According to B3LYP-D4/C-PCM with no outer waters, [Cd(C2H6O7P2)(H2O)4]⁰(aq) (octahedral, singlet, ligand bound by 2 phosphoryl O, protonated at alcohol O and phosphoryl O ×2; ligand, in any protonation state: 1-hydroxyethane-1,1-diphosphonate) has a shortest bond length from Cd to the ligand's phosphoryl O of 2.312 Å, a longest bond length from Cd to the ligand's phosphoryl O of 2.328 Å, a minimum Cd–O(H2O) bond distance of 2.335 angstrom and a Cd–H2O bond length (max) of 2.351 angstrom.